Calculated properties

1. TbFeSi (P4/nmm): r2SCAN+rVV10 (remark: 4f moments left out) magnetization M 0.00 μB/atom [experiment: saturation moment per atom = 1.37 μB (PbFCl type)]
2. PrPd2Cu3 (Imm2): DFT (r2SCAN) (remark: 4f moments left out) magnetization M 0.00 μB/atom